Sc/W co-substituted Pca2₁ Hf0.5Zr0.5O2 (Sc on 6.25% of cation sites, W on 3.12% of cation sites), stress-free, one quasi-random Zr15Hf14Sc2WO64 cell, uniform polarization reversal through the tetragonal structure by r2SCAN+rVV10 (remark: this method missed its lab check; real films switch at far lower fields) → intrinsic switching field from the maximum slope of the energy path, forward 15.7 MV/cm, backward-switching intrinsic Ec, from the steepest gradient of the energy–polarization path 11.8 MV/cm
amorphous HfO2 with 6.7 OH groups/nm², Si atom (in Br3Si; bonded to 3 Br, and to O of the surface) of reacted SiBr4 (split into Br3Si (on O) and Br (on Hf)), coverage 0.84 per nm² by PBEsol ΔSCF on r2SCAN+rVV10 geometries (remark: its lab check passed, but had no case like this; one small patch, and a learned potential made the glass; other products may be lower) → Si 2p3/2 binding energy (referenced to the vacuum level of the adsorbate-free surface, calibrated to one measured line) 107.03 eV
SiH2Cl2 adsorbed on OH/H2O-terminated AlN(0001), 3 OH and 1 H2O per 4 top Al atoms, coverage 1.00 per nm², intact by r2SCAN+rVV10 in VASP (remark: not checked against measurements; the slab has an unscreened polarization field; the surface is metastable, as it has a lower form; at best metastable, as a reacted form is lower in r2SCAN+rVV10; a bond of the surface opens) → adsorption energy, negative when adsorption is favourable -0.66 eV
wet chemical oxidation of the Ge-Si bond in SiGe (cluster model GeH2(SiH3)-SiH3) by HO2⁻ in water, 4 further explicit waters, etchant at 1 mol/L, multistep oxidation by LC-ωPBE-D3(BJ)/SMD//B3LYP-D4 (remark: this method missed its lab check) → ΔGRC relative to isolated reactants (T = 25 °C) 19.3 kJ/mol, first transition-state free energy referenced to the reactants at infinite separation (silicon–oxygen bond formation, 25 °C) 33.2 kJ/mol, free energy of INT1 (bond still intact) relative to isolated reactants at 25 °C 29.2 kJ/mol, ΔG(isolated reactants → transition state 2) for cleavage of the Ge–Si bond at 25 °C 74.1 kJ/mol, relative Gibbs free energy of intermediate 2 at 25 °C (bond broken and not replaced, separated reactants = 0) 40.2 kJ/mol, Gibbs energy of the third transition state relative to the separated reactants (Ge-O forms, O-O breaks and H transfer, 25 °C) 72.0 kJ/mol
α-cristobalite SiO2(101) with a single-silanol density of 4.9 nm⁻², gain peak (mostly the O-H stretch of hydrogen-bonded OH bonded to Si; the lower in wavenumber of 2 such) in the infrared difference spectrum (after less before, reacting groups only, field normal to the surface, 20 cm-1 line width) of the step Al-O-H* + Hf(NMe2)4 → Al-O-Hf(NMe2)3* + HNMe2 (earlier: AlMe3 monomer binds at O-H and loses Me as CH4, then H2O replaces the grafted group's Me with OH, releasing CH4 (twice)), 1.6 nm² cell by r2SCAN+rVV10 (remark: not checked against measurements; the product may have lower forms) → integrated absorption intensity A gained per cell, as for one IR line of equal height 1400 km/mol
reaction CH3CHCH2* → CH2CHCH2* + H* on Si-terminated PtSi(011) (axes b < a < c) precovered with 12.7 Pt per nm², 1.58 nm² cell by optB88-vdW//rev-vdW-DF2 (remark: the same calculation in rev-vdW-DF2 missed its lab check on clean surfaces' barriers; the surface itself rearranges; the layer rearranges into a lower form than its reference; the layer has a lower arrangement that the search missed; counts from the reactant's rearranged layer; the layer is metastable) → activation energy from the adsorbed reactant 0.80 eV
gaseous GeH2Br, name: bromogermyl radical by binary-encounter-Bethe (BEB) theory on Hartree-Fock orbitals with an ωB97M-V threshold (remark: this method missed its lab check) → peak total electron-impact ionisation cross-section 8.47 Å²
Hf(NMe2)4 adsorbed on β-Si3N4(0001) with 6.0 Cl and 6.0 NH per nm², coverage 0.67 per nm², intact by rev-vdW-DF2//r2SCAN+rVV10 (remark: not checked against measurements) → adsorption energy, negative when adsorption is favourable -0.49 eV
amorphous Ta2O5 with 4.7 OH/nm², reaction O-Hf(NMe2)3* + H2O → O-Hf(NMe2)2(OH)* + HNMe2 (co-reactant's ligand exchange; following O-H* + Hf(NMe2)4 → O-Hf(NMe2)3* + HNMe2; the grafted Hf is bonded to one O and one OH of the surface), 1.27 nm² cell by r2SCAN+rVV10 (remark: one patch of a glass that a learned potential made; the starting surface has a lower form) → transition-state Bader charge of the reacting Hf atom 2.54 e, transition-state Bader charge of the reacting N atom -1.25 e, transition-state Bader charge of the reacting O atom -1.23 e, transition-state Bader charge of the reacting H atom 0.59 e
bare Ru(0001), C atom (bonded to H, 2 C and Mo; C-C 1.39 to 1.42 Å, C-Mo 2.40 Å; one of 5 alike) of intact adsorbed Mo(C6H6)2, coverage 0.99 per nm² by r2SCAN ΔSCF on r2SCAN+rVV10 geometries (remark: not checked against measurements; partly dissociated, with a bond stretched by over 18%; at best metastable, as a reacted form is lower; a charge-transfer final state, so the main line may lie higher) → core-level C 1s binding-energy shift (relative to C bonded to H, 2 C and Mo in gaseous Mo(C6H6)2, after adding the adsorbate-free surface's work function) -0.03 eV, final-state (screening) part of the C 1s shift (relative to C bonded to H, 2 C and Mo in gaseous Mo(C6H6)2, after adding the adsorbate-free surface's work function) -2.26 eV
TiSi2 (Fddd), randomly placed Ag atoms on Ti sites, 6.2 per 100 lattice sites, or 19% of the Ti sites, atoms at rest, averaged over directions by PBEsol + Kubo-Greenwood → residual electrical resistivity 178 μΩ·cm, concentration-normalised residual resistivity of the defects 29 μΩ cm per % of sites
the gas-phase dissociation Cu(thd)2 → Cu(thd) + thd, thd: 2,2,6,6-tetramethyl-3,5-heptanedionato by ωB97M-V//ωB97X-D3(BJ) (remark: not checked against measurements) → bond cleavage energy at 0 K 3.24 eV
net deposition reaction ZrCl4 (g) + 8 SiH3Cl (g) -> ZrSi2 (s) + 6 SiCl2 (g) + 12 H2 (g) by r2SCAN+rVV10//rev-vdW-DF2 (remark: this method missed its lab check, putting depositions too far uphill) → electronic energy of reaction 10.23 eV, Gibbs reaction energy at 200 °C, all gases at 1 bar each 4.40 eV, Gibbs reaction energy at 300 °C, all gases at 1 bar each 3.33 eV, Gibbs reaction energy at 400 °C, all gases at 1 bar each 2.24 eV
gas-phase ligand exchange between WH3(O)Cl and SiH4 to form WH4(O) and SiH3Cl by r2SCAN-D4//ωB97X-D3(BJ) (remark: not checked against measurements) → ΔHr(T = 298 K) 114.8 kJ/mol
hydroxylated monoclinic ZrO2 (-111) facet with 4.5 μ-OH groups per nm², surface Zr atom (bonded to 7 O, and to F of the adsorbate; 1.5 Å below the adsorbate-free surface's top heavy atom) beside intact adsorbed HF, coverage 0.75 per nm² by r2SCAN on r2SCAN+rVV10 geometries (remark: at best metastable, as a reacted form is lower) → net Bader charge of the zirconium atom in the ground state 2.69 e, QTAIM charge of Zr in the presence of the core hole, including the hole's charge 2.74 e
Rh (Fm-3m), solute element W at the (111)-oriented free surface, unreconstructed, with the B step (close-packed, with a triangular microfacet), on the vicinal (332) surface with terraces 12.3 Å wide, one W per 8.0 Å of step, with W as an adatom on the terrace, in an hcp hollow by DFT-PBEsol → W site moment, m(W) 0.0 μ_B
the reaction Ni(dmap)* → Ni* + dmap* on Al-terminated NiAl(100), dmap: 1-dimethylamino-2-propoxide by r2SCAN+rVV10//rev-vdW-DF2 (remark: the same calculation in rev-vdW-DF2 missed its lab check) → activation energy from the adsorbed reactant 0.75 eV
In-Zn-O in the amorphous phase (In:Zn at. ratio 1:2), O atom (bonded to 1 In and 3 Zn at 1.96 to 2.20 Å), defect-free, quenched sample 4 by LAK on r2SCAN geometries (remark: such values missed their lab check; a learned potential made the glass) → oxygen-17 quadrupolar coupling C_Q -2.19 MHz
(101)-twinned MnP-type NiSi with Ni replaced by Mn at the twin boundary, 1.98 solute atoms per nm² by PBEsol + Landauer transport (remark: the same calculation in r2SCAN missed its lab check on pure metals' clean boundaries; a lower structure may exist; the solute hardly binds there; the solute's site lies off the boundary plane; the functionals differ widely on the added resistance; what a magnetic solute adds depends strongly on the functional; may not be converged) → spin-up specific resistance 2.94 fΩ m², spin-resolved specific resistance (spin down) 4.59 fΩ m²
diamond-cubic Ge (Fd-3m), Al on Ge's site next to N on Ge's site, at the measured lattice, charge -1, spin 1/2, about Cs symmetry, nucleus: Ge with 4 Ge at 2.44 to 2.45 Å, 2.45 Å from the atom with the most spin, mean of 2 alike by PBEsol on HSE06 geometries (remark: this charge is never the stable one) → net spin within the atom's Voronoi cell 0.039 electrons
zinc indium gallium oxide (ZnInGaO4) (R3m), point defect Fe_i, ordered model, charge +3, 5 unpaired electrons, no free-carrier scattering, 1e20 defects/cm³ by PBEsol (partly with r2SCAN force constants) + T-matrix and Boltzmann transport (remark: the same calculation in r2SCAN missed its lab check on dopants that give free carriers; the defect's scattering is probably a little low; leaves out scattering by the defect's spin or reorientation; the real, disordered material conducts heat much less well) → average phonon-defect relaxation rate 1/τ at 0.5 THz, force-constant change only 0.081 ns⁻¹
Ga-Zn-O in the amorphous phase (Ga:Zn at. ratio 5:1), Zn atom (bonded to 4 O at 1.88 to 2.19 Å), defect-free, quenched sample 8 by LAK on r2SCAN geometries (remark: such values missed their lab check; a learned potential made the glass) → ⁶⁷Zn quadrupolar coupling constant C_Q 32.4 MHz
beta-Ga2O3 (C2/m), Pd on Ga's site, octahedral Ga site, charge +1, no free-carrier scattering, 1e20 defects/cm³, averaged over directions by PBEsol (partly with r2SCAN force constants) + T-matrix and Boltzmann transport (remark: the same calculation in r2SCAN missed its lab check on dopants that give free carriers) → κL (300 K, defect mass perturbation only) 16.5 W/(m·K)
N vacancy with added 2 H near the interface of pseudomorphic Al0.25Ga0.75N on GaN(0001), 1.6 Å into the GaN from interface 1, the Ga face, (0001), of GaN against Al0.25Ga0.75N by DFT-HSE06 (remark: one site in one model; not checked against measurements) → binding energy (positive if bound) relative to 2 separate atoms of interstitial H 5.3 Å into the GaN (Fermi level at mid-gap of GaN) 1.43 eV, binding energy (positive if bound) relative to 2 separate atoms of interstitial H 5.3 Å into the GaN (Fermi level at the CBM of GaN) 3.09 eV